Computed values

Crystal; Case; Method; Remark; Result
amorphous InGaZnO4 (cooled at 270 K/ps); "Zn atom (neighbours O at 1.88, 1.88 and 2.00 Å; nearest metal Ga at 3.11 Å; 2.64 Å from the defect) at interstitial H (charge +1; as a hydroxyl; nearest metals Zn at 2.6 Å, In at 2.6 Å, In at 2.7 Å, Ga at 3.4 Å and Ga at 3.4 Å)"; LAK on r²SCAN geometries; "such values missed their lab check; a learned potential made the glass"; "⁶⁷Zn quadrupole coupling C_Q (eQV_zz/h) 44.9 MHz; electric field gradient asymmetry parameter 0.69"
a-SiO2 slab with 4.1 surface OH per nm²; "reaction O-[C4H12NSi]* + MoOCl4 → O-MoCl4(O[C4H12NSi])* at a full inhibitor layer of bis(dimethylamino)dimethylsilane (bound by SiMe2(NMe2)2 + H* → SiC4H12N* + C2H7N; 2.1 per nm²), surface cell area 1.45 nm²"; r²SCAN+rVV10; "one patch of a glass that a learned potential made; the slab has a lower form"; "Bader partial charge on the reacting Si atom in the transition-state structure 3.10 e; Bader partial charge on the reacting Mo atom in the transition-state structure 2.26 e"
cyclo[CH(CH2CH3)CH2CH2CH2CH2]* + * → cyclo[C(CH2CH3)CH2CH2CH2CH2]* + H* over Ru(10-15); -; harmonic transition-state theory on r²SCAN+rVV10//rev-vdW-DF2; the same calculation in rev-vdW-DF2 missed its lab check on barriers; "log10 of the rate constant of the forward reaction in s⁻¹ at 200 °C 8.8; log10 of the rate constant of the forward reaction in s⁻¹ at 300 °C 9.4; log10 of the rate constant of the forward reaction in s⁻¹ at 400 °C 9.9; log10(k_rev/s⁻¹) at 300 °C, per site at unit coverages 4.8; log10 of the probability of reaction per surface impingement from the gas at 300 °C 0.0"
bare Mo(110); ordered monolayer of the thiol C18H38S (R-SH → RS* + ½ H2, R = octadecyl), 4.09 molecules per nm², 2 per cell; r²SCAN+rVV10 on rev-vdW-DF2 geometries; not checked against measurements; "average reaction energy per adsorbate (uncoated surface and gas as reference, negative = favourable) -4.13 eV; work function Φ of the uncoated substrate 4.77 eV"